- GaAl5P5As (Cm), -1% biaxial strain in the (001) plane: r2SCAN+D3(BJ) energy relative to the unstrained cell 2.486 meV/atom, mean in-plane stress, positive in tension -1.947 GPa
- Ga<sub>6</sub>N<sub>2</sub>P<sub>3</sub>As (P3m1), biaxially strained by +3% in the (0001) plane: MACE-MPA-0 (machine-learned potential) energy relative to the unstrained cell 14.89 meV/atom, mean in-plane stress, positive in tension 4.146 GPa
- RbAsS₂ (Cc, #9), +2% biaxial strain in the (010) plane, other dimensions held: GGA-PBEsol energy relative to the unstrained cell 2.796 meV/atom, mean in-plane stress, positive in tension 0.666 GPa
- Al<sub>5</sub>P<sub>3</sub>As<sub>2</sub> (R3m), biaxially strained by -1.2% in the (0001) plane: PET-OMat-S (machine-learned potential) energy relative to the unstrained cell 3.465 meV/atom, mean in-plane stress, positive in tension -2.136 GPa
- GaAl4P2As3 (I-4m2), +0.75% uniaxial strain along [110]: LDA energy relative to the unstrained cell 0.317 meV/atom, uniaxial stress, positive in tension 0.641 GPa
- K<sub>2</sub>TaNbO<sub>6</sub> (Imm2), biaxially strained by -1% in the (010) plane: r²SCAN (remark: doubtful: the cell's symmetry or starting geometry may have kept it from a lower structure) energy relative to the unstrained cell 2.883 meV/atom
- rutile SnO<sub>2</sub> (P4<sub>2</sub>/mnm), biaxially strained by +1.2% in the (110) plane: r²SCAN energy relative to the unstrained cell 5.339 meV/atom, mean in-plane stress, positive in tension 6.175 GPa
- BN (F-43m), +2% uniaxial strain along [001]: LDA energy relative to the unstrained cell 5.398 meV/atom, uniaxial stress, positive in tension 15.11 GPa
- In4As3Sb (R3m), -1.5% biaxial strain in the (0001) plane: PET-OMAD-S (machine-learned potential) energy relative to the unstrained cell 4.257 meV/atom, mean in-plane stress, positive in tension -1.549 GPa
- Mg<sub>2</sub>SSe (R-3m), biaxially strained by -2% in the (0001) plane: MACE-MPA-0 (machine-learned potential) energy relative to the unstrained cell 7.504 meV/atom, mean in-plane stress, positive in tension -3.252 GPa
- Ga<sub>3</sub>AlP<sub>2</sub>Sb<sub>2</sub> (R3m), -2.4% uniaxial strain parallel to [11-20]: GGA-PBEsol energy relative to the unstrained cell 3.901 meV/atom, uniaxial stress, positive in tension -2.208 GPa
- In6WO12 (R-3), -1.2% uniaxial strain along [0001]: r²SCAN energy relative to the unstrained cell 1.183 meV/atom, uniaxial stress, positive in tension -2.587 GPa
- wurtzite CdO (P63mc), +4.5% biaxial strain in the (10-10) plane: GGA-PBEsol energy relative to the unstrained cell 16.33 meV/atom, mean in-plane stress, positive in tension 3.856 GPa
- PtN<sub>2</sub> (Pa-3), +1.5% [001] uniaxial strain, lateral dimensions fixed: r²SCAN energy relative to the unstrained cell 4.766 meV/atom, uniaxial stress, positive in tension 10.63 GPa
- Sc<sub>2</sub>InAlN<sub>4</sub> (Cmmm), biaxially strained by -3% in the (100) plane: GGA-PBEsol energy relative to the unstrained cell 30.46 meV/atom, mean in-plane stress, positive in tension -15.38 GPa
- Rb<sub>2</sub>Ga<sub>2</sub>SiGe (P-6m2), biaxially strained by +1% in the (0001) plane: SCAN energy relative to the unstrained cell 2.112 meV/atom, mean in-plane stress, positive in tension 1.233 GPa